Simulation summary

Calculations on the removal of one surface atom as CuI(g) on I-adsorbed Cu(110) (θ = 11.2 I/nm², initially adsorbate-free surface) (lateral cell area of 0.72 nm²) with r2SCAN+rVV10 (remark: not checked against measurements; a rebuilt layer, which a real surface needn't reach; an upper bound) yield an energy required for removal at the least strongly held site found, any ligands being taken from the surface of 2.78 eV.
Calculations on the reaction O-H* + Hf(MeCp)2Me(OMe) → O-Hf(MeCp)2Me* + MeOH (Hf(MeCp)2Me(OMe) = methoxo(methyl)bis(methylcyclopentadienyl)hafnium) on hydroxylated (-111) surface of monoclinic ZrO2, with 4.5 bridging OH groups per nm² (lateral cell area: 1.33 nm²) with ωB97M-V//r2SCAN+rVV10 (remark: not checked against measurements) yield an energy change of reaction from isolated reactants to adsorbed products of -1.91 eV, a reaction energy to the fully separated products, referenced to the separated reactants of -1.05 eV and a ΔE_des (gaseous product) of 0.87 eV.
With HSE06 on r2SCAN geometries, we obtain for a Zn atom (bonded to 4 O; 3.73 Å from the defect) at an O vacancy holding one H (charge -1; as H on metal; the missing O was bonded to 4 Zn; nearest metals Zn at 1.4 Å, Zn at 1.6 Å, Zn at 1.8 Å, Zn at 2.2 Å and Zn at 3.6 Å) in amorphous Ga-Zn mixed oxide with a molar Ga-to-Zn ratio of 1:5 (remark: such values missed their lab check; a learned potential made the glass; metals trap two of the electrons, and in HSE06 such forms are almost never as stable as charge +1) a ⁶⁷Zn quadrupolar coupling constant C_Q of 19.4 MHz.
Calculations on a Sr substitutional on Al (SrAl) in AlN (ground-state structure at each charge state q) with HSE06 (remark: not checked against measurements) yield an Ω_rel for q = +1 with E_F at the valence-band maximum of 16.3 Å³, a relaxation volume for q = +1, E_F at the CBM of 23.3 Å³, a ∂E^f/∂ε_biax, (001) plane, tensile ε > 0, q = +1, E_F = VBM of -228 meV/%, a dE_f/dε for uniaxial stress ∥ [100] (ε > 0 in tension, q = +1, E_F = E_VBM, min. over orientations) of -84 meV/% and a maximum strain derivative of the defect formation energy over orientations, uniaxial tension along [100], charge state +1, Fermi level at the VBM of -79 meV/%.
With r2SCAN+rVV10, we obtain for a free-standing (011) film of 8 cation layers cut from polar orthorhombic (Pca21) Hf0.5Zr0.5O2 (polar axis c, Hf and Zr in alternate planes, with 1 × (OH⁻ added on the positive face and H⁺ added on the negative face) per 37 Å² cell) (remark: not checked against measurements; sensitive to the arrangement of H; the k-mesh can miss a band edge) a bulk-referenced electron affinity (positive polarization face) of 2.82 eV and an electron affinity from the bulk CBM at the negative polar surface of 1.57 eV.
Calculations on the reaction H* + H* → H2(g) (recombinative desorption) at neighbouring atoms of two dimers in one row (Ge-H and Ge-H) on H-passivated Ge(001) (2×1) in which the first atom's dimer partner is one As atom (As without H, 2.56 nm² supercell) with HSE06-D3(BJ)//r2SCAN+rVV10 (remark: r2SCAN+rVV10 missed its lab check on barriers) yield an E_act of 1.71 eV and an activation energy of the reverse reaction starting from the adsorbed products of 0.25 eV.
With ωB97M-V/SMD//B3LYP-D4 with 12 explicit outer waters, we obtain for the reaction [AlCl(H2O)5]²⁺(aq) + Cl⁻(aq) ⇌ [AlCl2(H2O)4]⁺(aq) + H2O (remark: this method missed its lab check; the method's mean absolute error on like measurements is 1.8 log units; a structure keeps a stray imaginary mode) a log10 of the association constant at 25 °C of -5.9 and a ΔG°_rxn(25 °C) of 33.7 kJ mol⁻¹.
With r2SCAN, we obtain for Sc3RuC4 (space group Immm, No. 71) (r2SCAN-optimized geometry with lattice parameters a < b < c) (remark: the lattice has imaginary phonons at 295 K in one or more functionals) a product of bulk resistivity and electron mean free path for current along a, with constant mean free path of 20.2 ×10⁻¹⁶ Ω m², a product of bulk resistivity and electron mean free path for current along b, with constant mean free path of 13.8 ×10⁻¹⁶ Ω m², a ρ₀λ product along c (constant mean free path approximation) of 67.2 ×10⁻¹⁶ Ω m² and a resistivity × mean free path (constant MFP, based on direction-averaged conductivity) of 21.9 ×10⁻¹⁶ Ω m².